First-principles data

LAK run on HgFeC4N4S4 [I-4] finished: net moment = 0.29 μB/atom
r2SCAN meta-GGA run on NaBrF6 [R-3m] finished: volume = 15.1 Å³/atom
DFT (PBEsol) run on TiIr [P4/mmm], -2.4% uniaxial strain along [001], other dimensions held finished: density of states within about 0.2 eV of the Fermi level = 0.960 states/eV per atom, mean Fermi velocity = 4.336 10⁵ m/s, uniaxial stress, positive in tension = -9.128 GPa
MACE-MPA-0 (machine-learned potential) run on Au4In [Imma] finished: volume = 19.1 Å³/atom
PET-OMAD-S (machine-learned potential) run on BaAuGa2 [Cmcm] finished: shear modulus (Hill average) = 19.02 GPa, Young's modulus (Hill average) = 50.52 GPa, Poisson's ratio (Hill average) = 0.328, longitudinal speed of sound in a polycrystal = 3.000 km/s, transverse speed of sound in a polycrystal = 1.518 km/s, elastic Debye temperature = 176.1 K
r2SCAN meta-GGA run on Zr2Si [I4/mcm], +2.4% uniaxial strain along [110] finished: lattice constant a = 6.694 Å, lattice constant c = 5.265 Å, density = 5.929 g/cm³, mean distance to the nearest neighbour = 2.775 Å, shortest distance from Zr to its first shell of neighbours = 2.825 Å, longest distance from Zr to its first shell of neighbours = 3.618 Å; vs lab value: unstrained Zr2Si (C16 tetragonal, I4/mcm): density 5.96 g/cm³; unstrained Zr2Si (tetragonal, I4/mcm): a = 6.612 Å
r2SCAN meta-GGA run on BaScAgSe3 [P21/m], -0.8% biaxial strain in the (001) plane finished: volume = 25.9 Å³/atom
HSE06 hybrid DFT run on MgZn3Se2Te2 [Cmmm] finished: calculated band gap = 0.00 eV